First-principles data

At the DFT-PBEsol level, the (11-20) In3Al2P3Sb2 surface in R3m (4.2 Å thick film) shows a calculated VBM–CBM gap of 1.54 eV. At the DFT-PBEsol level, Sr2ScNbO6 in P21/c shows a calculated minimum direct band gap of 3.115 eV.